1. WNi8 [#139]: BEEF-vdW volume 11.5 Å^3/atom
2. RhTeBr [#156]: rev-vdW-DF2 electron band mass 0.75 mₑ
3. NaRhSe2 [#166]: rSCAN (remark: doubtful: it includes the strain energy of another functional's geometry) enthalpy of formation -0.81 eV per atom
4. HfMo5 [#65]: PBEsol+DMFT maximum long-time d-shell magnetic moment in the paramagnetic phase 0.088 Bohr magnetons, largest unscreened (instantaneous) d-shell local moment 1.772 Bohr magnetons, quasiparticle mass enhancement factor m*/mb 1.087
5. ordered In0.5Ga0.5P [#156], biaxially strained by -1.5% in the (0001) plane: GGA-PBEsol hole eff. mass (directional harmonic avg.) 0.204 mₑ, elastic strain energy 5.236 meV per atom, mean biaxial stress (tension positive) -2.523 GPa
6. K4Mg4As2BiSb [#107]: PET-MAD-S 1.6 (machine-learned potential) volume 29.5 Å^3/atom
7. SrCu2O3 [#59]: GGA-PBEsol volume 13.1 Å^3/atom
8. Sn3Cd4S3Se4 [R3m], on the lattice of Sn3Ge4S3Se4: GGA-PBEsol mean distance to the closest neighbouring atom 2.802 angstrom, mean distance between the cadmium site and the 6 closest atoms 2.772 angstrom
9. Al3PtAu2 [#123]: GGA-PBEsol volume 15.4 Å^3/atom
10. Ti4VIn3 [I4/mmm], +2% uniaxial strain along [100]: HSE DOS near EF (about ±0.2 eV) 0.307 states/eV per atom, elastic strain energy 2.163 meV per atom, tension-positive uniaxial stress 2.032 GPa
11. Ti2RuNiBi2 [#122], biaxially strained by +0.8% in the (001) plane: r²SCAN+SOC electron band mass 0.98 mₑ
12. Cs2Cd2SbBi [#99]: r²SCAN enthalpy of formation -0.48 eV per atom
13. Ba4Au8SnBiAs6 [#121]: PET-OMat-S (machine-learned potential) (remark: without LO-TO splitting) highest-frequency Γ mode without LO–TO splitting 179 cm-1
14. KAgC2N2 [#166], uniaxial [1-100] strain of -1%: GGA-PBEsol mean transverse strain ε_trans 0.219 %
15. ZnSe [R-3m]: rev-vdW-DF2 enthalpy of formation -0.54 eV per atom [experiment: ZnSe (F-43m): formation enthalpy = -38 kcal/mol (298 K)]
16. Mg2CdHg4Te7 [#160]: M06-HF theoretical direct band gap 5.316 eV